Calculated properties

[r²SCAN+D3(BJ)-ATM] InGa2B2P5(11-20) (space group R3m), slab thickness = 3.6 Å: theoretical minimum direct band gap = 1.862 eV
[DFT (r2SCAN)] CaH2PbO2Br2 (space group Cm), substitutional N impurity at the O site (3-fold site), 1 out of 8: total magnetic moment per cell = 1 Bohr magnetons
[WC] Ta4SnC2P(11-20) (space group P-6m2), slab thickness = 4.9 Å: workfunction = 3.75 eV
[hybrid DFT (HSE06)] NbMo2Se4Te2, neutral Te vacancy in a sheet, 27-atom cell: workfunction = 5.41 eV
[r²SCAN+rVV10+SOC] ordered Hf0.5Ti0.5Te (space group P-62m): ΔH_mix relative to TiTe (P-6m2) and HfTe (P-6m2) = 16.04 meV/atom
[DFT-PBEsol] FeSi2 (space group Cmce), substitutional Pb impurity at the Fe site (site 1 of 2), 1 out of 8: substitutional energy = 6.98 eV
[vdW-DF-cx] CaY2Ag6 (space group P6/mmm), neutral Y vacancy, 27-atom cell, from the pure elements (remark: doubtful: it includes the strain energy of another functional's geometry): defect formation energy = 3.03 eV
[PET-OMAD-S (machine-learned potential)] Sn2GeC (space group C2/m) (remark: doubtful: the cell and its end members may not have kept one structure): ΔH_mix relative to SnGe (C2/m) and SnC (C2/m) = 142.9 meV/atom
[PET-OMat-S (machine-learned potential)] Ni5GeS2 (space group I4/mmm), neutral antisite Ge on the S sublattice, 32-atom cell, chemical potentials of the pure elements (remark: doubtful: it includes the strain energy of another functional's geometry): defect formation energy = 1.10 eV
[r²SCAN-L] Ta2Mo2C3 (space group C2/m): N(E) within ~0.2 eV of EF = 0.410 states/eV per atom
[DFT-PBEsol] Sc3RhGaAl2Sn2, (010) film, about 12 Å thick ({10-10} on the underlying hexagonal axes), with Zr for the outermost Sc: mean NN distance = 2.660 Å, thickness t measured between outermost atomic centres = 10.41 Å, nearest-neighbour distance from a substitution site to the rest of the slab = 2.590 Å
[DFT (LDA)] BaSn5Te6(010) (space group C2/m), slab thickness = 20.4 Å: conduction band minimum below the vacuum level = 4.64 eV